First-principles data

DFT-PBEsol predicts that AlBNAs (space group R3m) (remark: without LO-TO splitting) has a highest-frequency Γ mode without LO–TO splitting of 868 1/cm.
DFT-PBE gives zircon-type calcium chromate ((001) plane strained biaxially by +1.5%, remaining dimensions unchanged) (remark: without LO-TO splitting) a highest-frequency Γ mode without LO–TO splitting of 904 1/cm.